Simulation summary

Task: estimate the DFT-PBEsol result for tetragonal intermetallic Pt5Au4 (space group I4/mmm, no. 139).
Answer: formation energy from the elements 0.06 eV/atom

Task: estimate the r²SCAN+D3(BJ) result for Bi2O2Te (space group I4/mmm) (+2% uniaxial strain along [001]).
Answer: mean density of states in a window of roughly ±0.2 eV centred on E_F 0.039 states/eV per atom, strain energy E_s 2.206 meV/atom and σ_uniaxial (tensile > 0) 1.762 GPa

Task: estimate the PBEsol+D3(BJ) result for β-GaSe ((10-10) in-plane biaxial strain of +2%).
Answer: minimum optical phonon frequency ω_min at the Γ point (imaginary modes negative) 19.20 1/cm

Q: What does SevenNet-0 (machine-learned potential) give for RbKTl2S2 (space group Pm) (remark: doubtful: it relaxed to a cell whose proportions differ from the given one's by over 8%)?
A: The average volume per atom is 36.0 Å3/atom.